Calculations on a Zn atom (neighbours O at 1.96, 1.96 and 1.99 Å; H at 1.60 Å; nearest metal Ga at 2.91 Å; 1.6 Å from the defect) at an O vacancy holding two H (charge 0; as two H on metals; the missing O was bonded to 3 In and 1 Zn; nearest metals Zn at 1.9 Å, In at 2.2 Å, In at 2.2 Å, In at 2.3 Å and Zn at 3.0 Å) in amorphous InGaZnO4 with LAK on r2SCAN geometries (remark: such values missed their lab check; a learned potential made the glass) yield a zinc-67 quadrupolar coupling C_Q of -13.0 MHz and a quadrupolar asymmetry parameter ηQ of 0.59.